Computed values

r²SCAN+rVV10 gives a top Pb atom (originally bonded to 7 F) carrying 1 NMe2 (the surface has 1 F fewer) on β-PbF2(111) (1.35 nm² cell) a Bader charge of the Pb atom of 1.45 e, a total Bader charge of the ligands of -0.56 e, an outward displacement of the Pb atom of 0.16 Å, a length of the Pb atom's shortest bond to the surface of 2.30 Å and a number of the Pb atom's remaining bonds to the surface of 3.